DFT results

monoclinic NiP2 (C2/c) was studied in CAM-B3LYP (remark: doubtful: it includes the strain energy of another functional's geometry), where its energy relative to the pyrite structure equals -172.1 meV/atom.
trigonal Hg4SeTe3 (P3m1) was studied in WC, where its lowest optical phonon at the zone centre (negative if imaginary) equals 18.20 cm⁻¹.
orthorhombic Y2Cu2Sn (Cmmm) was studied in GGA-PBEsol, where its volume equals 20.5 Å³/atom.
cubic PtPdCo4 (F-43m) was studied in r²SCAN, where its volume equals 12.4 Å³/atom.
trigonal GaAl2N3 (P-3m1) was studied in GGA-PBEsol, where its volume equals 8.7 Å³/atom.
Within r²SCAN, Cu2Zn4AlSi (P-6m2) is found to have a density of 6.451 g/cm³, a mean distance to the nearest neighbour of 2.461 Å, a lattice constant a of 4.119 Å, a lattice constant c of 7.772 Å and a mean distance from the Cu site to its 11 nearest neighbours of 2.601 Å.
IrAl3 (P-3m1) was studied in GGA-PBEsol, where its resistivity times mean free path, ρλ (along c) equals 10.20 10⁻¹⁶ Ω m².
monoclinic LiZnSO4F (C2/c) was studied in r²SCAN+D3(BJ)-ATM, where its hole mass (harmonic mean over directions) equals 2.152 m_e.